r2SCAN+rVV10 on r2SCAN geometries predicts that decohesion at a (111) layer of silver atoms substituting for copper in copper (Cu) (space group Fm-3m) (Ag areal density 6.03 nm⁻², i.e. 1 per 3 in-plane primitive cells, uncharged cell, interlayer spacing 2.06 Å at the cut) (remark: not checked against measurements) has a change in unrelaxed cleavage energy per Ag atom with respect to the pristine crystal of -0.42 eV, a σ_max of the rigid traction–separation curve (estimated at the r²SCAN peak position) of 20.9 GPa and a relative change in peak traction compared with the pure crystal, estimated at the r2SCAN peak opening of -13.0 %.